Calculated properties

compound, symmetry, theory, result
Bi3Au11, Immm, r2SCAN, interband imaginary permittivity ε″ at 0.5 eV 111; interband imaginary permittivity ε″ at 0.75 eV 83; interband imaginary permittivity ε″ at 1 eV 58; interband imaginary permittivity ε″ at 1.25 eV 48; interband imaginary permittivity ε″ at 1.5 eV 39; interband imaginary permittivity ε″ at 2 eV 24
IrCeSi3, I4mm, r2SCAN, interband imaginary permittivity ε″ at 0.5 eV 49; interband imaginary permittivity ε″ at 0.75 eV 43; interband imaginary permittivity ε″ at 1 eV 28; interband imaginary permittivity ε″ at 1.25 eV 26; interband imaginary permittivity ε″ at 1.5 eV 29; interband imaginary permittivity ε″ at 2 eV 26
Cu2MgLa8, C2/m, r2SCAN, interband imaginary permittivity ε″ at 3 eV 8.4; interband imaginary permittivity ε″ at 5 eV 3.8
Pd3MgBa2Sb4, P-4m2, r2SCAN+rVV10, interband imaginary permittivity ε″ at 3 eV 10; interband imaginary permittivity ε″ at 5 eV 7.6